Crystal & Case & Functional & Remark & Hopping distance for the barrier crossing [angstrom] & Maximum displacement of any glass atom between the initial and final states of the hop [angstrom] & Single-hop migration barrier from the shallower site (coarser settings) [eV] & ΔE‡ for that one hop from the deeper to the shallower site (coarser settings) [eV] \\
\hline
amorphous TiSi2O6 & one Kr atom, at one cell's bottleneck, in a ring of 4 Ti, 4 Si and 8 O atoms, centred 1.81 Å from the nearest atom of the undisturbed glass, closest contact Kr to O 2.78 Å & r2SCAN+rVV10 & a learned potential made the glass; bonds of the glass change & 5.7 & 0.8 & 1.11 & 1.84 \\